thermal ALD of TiSi2 on Si/Ti-terminated C54-TiSi2(131) (axes a < b < c) from Ti(CH3)2Cp2, then Si3H8, doses: 10 Pa for 2 s then 100 Pa for 10 s, with 5 s purges
functional: a mean-field microkinetic model on rev-vdW-DF2 (worse than guessing on published processes)
remark: this model missed its lab check; the model has no sink for the precursor's carbon, so any that stays limits growth; saturation is unsure, as dense layers rebuild the surface; no growth of TiSi2, with solid SiC favoured; that may be false, as this functional puts deposition too far uphill
net Si growth per cycle (100 °C): 0.00 atoms/nm²
net Ti growth per cycle (100 °C): 0.00 atoms/nm²
net Si growth per cycle (400 °C): 0.00 atoms/nm²
net Ti growth per cycle (400 °C): 0.00 atoms/nm²